Crystal	System	Method	Remark	Energy of the crystal that it was cut from relative to the bulk monoclinic (P21/c) phase [meV per cation]
free-standing Hf0.5Zr0.5O2 slab (parent phase: polar orthorhombic Pca21, orientation: (111), cation layers: 8)	polar axis c, Hf and Zr in alternate planes, bare	one-shot HSE06 on r²SCAN+rVV10 orbitals and geometries	not checked against measurements	66.1